DFT results

r²SCAN+rVV10 run on hydroxylated monoclinic ZrO2(001), with 7.5 bridging OH per nm², reaction O-Zr(NMe2)3* + H2O → O-Zr(NMe2)2(OH)* + HNMe2 (co-reactant's ligand exchange; following O-H* + Zr(NMe2)4 → O-Zr(NMe2)3* + HNMe2; the grafted Zr is bonded to two O and one OH of the surface), 1.07 nm² cell (remark: charges from the smooth valence density) finished: atoms-in-molecules (Bader) charge on the reacting zirconium in the activated complex = 2.59 e, atoms-in-molecules (Bader) charge on the reacting nitrogen in the activated complex = -1.29 e, atoms-in-molecules (Bader) charge on the reacting oxygen in the activated complex = -1.32 e, atoms-in-molecules (Bader) charge on the reacting hydrogen in the activated complex = 0.62 e